DFT results

Cu₂HgSiSe₂S₂ [C2, monoclinic], temperature: 600, bands: hse06, doping: 19 by r2SCAN's bands fitted to HSE06's (with spin-orbit coupling) => bandgap of the input band structure (HSE06 with spin-orbit coupling, negative if the bands overlap) 1.19 eV
BaIn₂Sb₄ [Pnma, orthorhombic], temperature: 600, bands: hse06, doping: 19 by r2SCAN's bands fitted to HSE06's (with spin-orbit coupling) => bandgap of the input band structure (HSE06 with spin-orbit coupling, negative if the bands overlap) 0.49 eV